First-principles data

We ran optB88-vdW on GaB2As3 (P3m1, trigonal) and found that its calculated electronic band gap is 0.50 eV.

When In2PAs (P-4m2) (+2% biaxial strain in the (110) plane) is calculated with GFN1-xTB (tight binding), the volume is 27.6 Å³ per atom.

We ran HSE06@PBE on InAlO3 (R32) and found that its calculated smallest valence-to-conduction band gap at the same k-point is 4.205 eV.

When Rb2CdSe2O6 (R-3m, rhombohedral) is calculated with PBEsol (remark: without LO-TO splitting), the top zone-centre optical mode is 790 1/cm.

We ran PBEsol on InGa2N3 (indium gallium nitride) (P3m1, trigonal) (+2.4% [1-100] uniaxial strain) and found that its volume is 12.8 Å³ per atom.

When Sc5In2N7 (scandium indium nitride) (R-3m, rhombohedral) is calculated with PBE, the orientationally averaged effective hole mass (harmonic average) is 0.407 m0.

When HfSiN2O (Cc, monoclinic) is calculated with optB88-vdW, the calculated smallest valence-to-conduction band gap at the same k-point is 3.705 eV.

When BaSrPt10 (P6/mmm) (-2% biaxial strain in the (0001) plane) is calculated with PET-MAD-S 1.6 (machine-learned potential), the E(ε) − E(0) is 11.68 meV atom⁻¹ and the mean in-plane normal stress in the tension-positive convention is -5.141 GPa.